DFT results

Crystal & Symmetry & System & Theory & Remark & A(⁹¹Zr) principal value (smallest in magnitude) [MHz] & Intermediate-magnitude principal value of the ⁹¹Zr hyperfine tensor [MHz] & ⁹¹Zr principal hyperfine coupling constant of largest magnitude [MHz] \\
\hline
monoclinic ZrO2 & P21/c & Ni on Zr's site, charge -2, spin 1, about C1 symmetry, nucleus: Zr with 7 O at 1.97 to 2.33 Å, 3.8 Å from the atom with the most spin & HSE & hardly checked against measurements for such a metal; the isotropic part is numerically unsure by about 3 MHz; the isotropic part lacks core polarization & -3.82 & -4.17 & -5.25 \\
ZrHfO4 & No. 7 & complex formed by F replacing O and Ta replacing Hf, polar orthorhombic phase, Hf and Zr in alternate (001) planes, charge -1, spin 1/2, on the O site with 2 Hf and 2 Zr at a mean 2.19 Å, about C1 symmetry, nucleus: Zr with 7 O at 2.04 to 2.31 Å, 3.17 Å from the atom with the most spin & HSE & hardly checked against measurements for such a metal; this charge is never the stable one; the isotropic part is numerically unsure by about 3 MHz; the isotropic part lacks core polarization & 7.62 & 19.8 & 21.8 \\